Crystal	Symmetry	Case	Functional	IP [eV]
ZnGeN₂	P2₁/c	(010) face, 15.9 Å thick film	PBEsol	5.87
LuCuS₂	P3m1	(112̄0) face, 3.8 Å thick film	PBE	5.04
Al5P4As	R3m	(11-20) surface, 3.9 Å film	LDA	6.12
B₃N₂As	Imm2	(100) face, 5.7 Å thick film	LDA	5.85